Calculated properties

the MoO2(N(CH3)2)Br + SiH3Br channel of the bimolecular gas-phase MoO2Br2 + SiH3N(CH3)2 reaction was studied in CCSD(T)//ωB97X-D3(BJ) (remark: not checked against measurements), where its reaction enthalpy at 298 K equals -25.0 kJ/mol.

Within CCSD(T)//ωB97X-D3(BJ), the ligand redistribution SiH2I2(g) + Al(CH3)3(g) → SiH2ICH3(g) + Al(CH3)2I(g) (remark: not checked against measurements) is found to have a reaction enthalpy at 298 K of -91.9 kJ/mol.

Within r2SCAN-D4//PBE0-D3(BJ), the gas-phase reaction SnCp2 + H2O → SnCp(OH) + CpH (remark: not checked against measurements) is found to have a reaction enthalpy at 298 K of 20.6 kJ/mol.

Within PBE0-D3(BJ), the gas-phase reaction RhBr3 + NH3 → RhBr2(NH2) + HBr (remark: not checked against measurements; a ground state's spin is unsure) is found to have a reaction enthalpy at 298 K of 34.6 kJ/mol and a reaction entropy at 298 K and 1 bar of -2 J/(mol K).

the gas-phase reaction SiCl(CH3)3 + SiF(OSiH3)3 → SiF(CH3)3 + SiCl(OSiH3)3 (second reactant: a molecular model of a fluoride; surface modeled: silica) was studied in CCSD(T)//ωB97X-D3(BJ) (remark: not checked against measurements), where its reaction enthalpy at 298 K equals 12.8 kJ/mol.

the gas-phase reaction Al(N(CH3)2)2(iPr-amd) → Al(N(CH3)2)(iPr-amd) + N(CH3)2 (iPr-amd: N,N'-diisopropylacetamidinate) was studied in RPBE//PBE0-D3(BJ) (remark: not checked against measurements), where its reaction enthalpy at 298 K equals 314.8 kJ/mol.

the protolytic elimination of HF from MoF6 + N2H4 to form Mo(NH2NH)F5 in the gas phase was studied in ωB97M-V//ωB97X-D3(BJ) (remark: this method missed its lab check on transition metals' reaction enthalpies), where its reaction enthalpy at 298 K equals -34.9 kJ/mol, its Gibbs energy of reaction at 100 °C and 1 bar equals -29.3 kJ/mol, its Gibbs energy of reaction at 200 °C and 1 bar equals -28.0 kJ/mol, its Gibbs energy of reaction at 300 °C and 1 bar equals -27.0 kJ/mol and its Gibbs energy of reaction at 400 °C and 1 bar equals -26.2 kJ/mol.

the ligand redistribution SiHCl3(g) + AlH(CH3)2(g) → SiH2Cl2(g) + Al(CH3)2Cl(g) was studied in PBE0-D3(BJ)//ωB97X-D3(BJ) (remark: not checked against measurements), where its reaction enthalpy at 298 K equals -78.2 kJ/mol.

the gas-phase reaction AsH2(OH) → AsH + H2O was studied in r2SCAN-D4//PBE0-D3(BJ) (remark: not checked against measurements), where its reaction enthalpy at 298 K equals 120.7 kJ/mol.

Within CCSD(T)//ωB97X-D3(BJ), Cl + SiH4 → HCl + SiH3 (abstraction, gas phase) is found to have a reaction enthalpy at 298 K of -43.9 kJ/mol.

the protolytic elimination of HCl from WO2Cl2 + N2H4 to form WO2(NH2NH)Cl in the gas phase was studied in ωB97M-V//ωB97X-D3(BJ) (remark: this method missed its lab check on transition metals' reaction enthalpies), where its reaction enthalpy at 298 K equals 5.6 kJ/mol, its Gibbs energy of reaction at 100 °C and 1 bar equals 11.8 kJ/mol, its Gibbs energy of reaction at 200 °C and 1 bar equals 13.1 kJ/mol, its Gibbs energy of reaction at 300 °C and 1 bar equals 14.3 kJ/mol and its Gibbs energy of reaction at 400 °C and 1 bar equals 15.2 kJ/mol.

Within CCSD(T)//ωB97X-D3(BJ), the ligand redistribution B(CH3)3(g) + Si2H6(g) → BH(CH3)2(g) + CH3SiH2SiH3(g) (remark: not checked against measurements) is found to have a reaction enthalpy at 298 K of 13.0 kJ/mol.

the ligand redistribution NbF5(g) + SiH(CH3)3(g) → NbHF4(g) + SiF(CH3)3(g) was studied in PW6B95-D3(BJ)//ωB97X-D3(BJ) (remark: not checked against measurements), where its reaction enthalpy at 298 K equals 5.6 kJ/mol.

Within CCSD(T)//ωB97X-D3(BJ), Ru(tmm)(CO)2 + CH4 → RuH(CH3)(tmm)(CO)2 (oxidative addition, gas phase) (tmm: trimethylenemethane) (remark: the same calculation in ωB97M-V missed its lab check on transition metals' reaction enthalpies; a species has a lower, rearranged form) is found to have a reaction enthalpy at 298 K of 189.7 kJ/mol.

the formation of MoOF3 and SiCl3F from MoOF4 and SiCl3 via gas-phase abstraction was studied in PBE0-D3(BJ)//ωB97X-D3(BJ) (remark: the same calculation in ωB97M-V missed its lab check on transition metals' reaction enthalpies), where its reaction enthalpy at 298 K equals -197.8 kJ/mol.

the gas-phase reaction PtF5 → PtF4 + F was studied in CCSD(T)//PBE0-D3(BJ) (remark: not checked against measurements; the program warned about an electronic state; spin-orbit coupling is treated only roughly), where its reaction enthalpy at 298 K equals 152.2 kJ/mol.

the gas-phase reaction NHCHCHNH → NHCHCHN + H was studied in rev-vdW-DF2//PBE0-D3(BJ), where its reaction enthalpy at 298 K equals 380.8 kJ/mol.

Within r2SCAN-D4//PBE0-D3(BJ), the gas-phase reaction AlHMe2 + H2O → AlMe2(OH) + H2 (remark: not checked against measurements) is found to have a reaction enthalpy at 298 K of -137.6 kJ/mol.

the gas-phase ligand exchange Al(CH3CH(CH3)O)(CH3)2 + BH3 → AlH(CH3)2 + BH2OCH(CH3)2 was studied in PW6B95-D3(BJ)//ωB97X-D3(BJ) (remark: not checked against measurements), where its reaction enthalpy at 298 K equals -19.6 kJ/mol.

Within PBE0-D3(BJ)//ωB97X-D3(BJ), the gas-phase ligand exchange CuI + AlCl3 → CuCl + AlCl2I (remark: not checked against measurements) is found to have a reaction enthalpy at 298 K of 53.7 kJ/mol.

the gas-phase reaction TiCp2Me2 + H2O → TiCp2Me(OH) + CH4 was studied in ωB97M(2)//PBE0-D3(BJ) (remark: not checked against measurements), where its reaction enthalpy at 298 K equals -141.1 kJ/mol.

Within CCSD(T)//PBE0-D3(BJ), the gas-phase reaction SiH2(CH3)2 → Si(CH3)2 + H2 (remark: not checked against measurements) is found to have a reaction enthalpy at 298 K of 231.6 kJ/mol.

the gas-phase reaction MoCl5 + SiF(OSiH3)3 → MoCl4F + SiCl(OSiH3)3 (second reactant: a molecular model of a fluoride; surface modeled: silica) was studied in PBE0-D3(BJ)//ωB97X-D3(BJ) (remark: not checked against measurements), where its reaction enthalpy at 298 K equals 39.0 kJ/mol.

Within PBE0-D3(BJ)//ωB97X-D3(BJ), the protolytic elimination of H2 from GeH4 + N2H4 to form GeH3NHNH2 in the gas phase is found to have a reaction enthalpy at 298 K of 16.0 kJ/mol.